Computed values

amorphous SiO2 bearing 4.1 OH groups per square nanometer, surface O atom (bonded to Si, and to Mo of the adsorbate; accepting an H bond from O; 0.7 Å below the adsorbate-free surface's top heavy atom) beside reacted Mo(NtBu)2(NMe2)2 (turned into C12H31MoN4 (with H from the slab, on O)), coverage 0.34 per nm²
functional: r²SCAN+rVV10
remark: one small patch, and a learned potential made the glass; the surface is metastable, as it has a lower form; other products may be lower
bonded O–Si distance: 1.60 angstrom
O(surface)-Mo(adsorbate) bond distance: 2.08 angstrom
H···A contact length of the accepted hydrogen bond (D = O): 1.91 angstrom